Calculated properties

Q: What does r2SCAN+rVV10 shifted to the HSE06 gap give for the cesium lithium copper chloride Cs2LiCuCl4 (space group Fddd)?
A: The zero-frequency electronic refractive index is 1.67, the ε∞ is 2.79, the optical constant n at 589 nm is 1.69, the long-wavelength birefringence is 0.018, the birefringence value (Δn) at λ = 589 nm is 0.019 and the Abbe value is 45.

Q: What does r2SCAN+rVV10 give for the sodium thulium scandium telluride Na4Tm3ScTe8 (space group R-3m)?
A: The formation energy from the elements is -1.5 eV atom⁻¹.

Task: estimate the r2SCAN+rVV10 result for Zn2SiTe4 (space group I-42m).
Answer: B/G 1.76, longitudinal sound velocity 3.44 km/s, shear wave velocity 1.96 km/s, vm 2.18 km/s, ΘD 209 K and minimum lattice thermal conductivity κ_min 0.43 W/(m·K)

Task: estimate the DFT-r2SCAN result for LaY2Pt9 intermetallic (space group R-3m).
Answer: shortest Pt–Pt distance 2.66 angstrom, Y–Pt nearest-neighbor distance 3.07 angstrom and La–Pt nearest-neighbor distance 3.12 angstrom

Q: What does DFT-r2SCAN give for the strontium thorium uranium nitride Sr3Th3UN8 (space group R-3m)?
A: The energy separation between the two highest valence bands is 0.00 eV.

Task: estimate the DFT-r2SCAN result for Ba3Rh2In4 intermetallic (space group C2/m).
Answer: unscreened plasma energy of the conduction electrons 2.57 eV, lowest bare plasma energy over all polarisations 1.92 eV, lowest plasmon energy 10.26 eV, plasmonic quality factor −ε1/ε2 at 633 nm 0.22, solar-weighted absorptance of an optically thick sample 44 % and luminous transmittance T_lum for a 10 nm thin film 34 %

Q: What does r2SCAN+U give for CuMoF6 (space group P-1)?
A: The m(Cu) is -0.75 Bohr magnetons and the m(Mo) is 1.06 Bohr magnetons.

Q: What does r2SCAN+U give for TlCdMoF6 (space group P-31c)?
A: The onset of opposite-spin states below the top of the valence band is 1.43 eV and the onset of opposite-spin states above the bottom of the conduction band is 0.05 eV.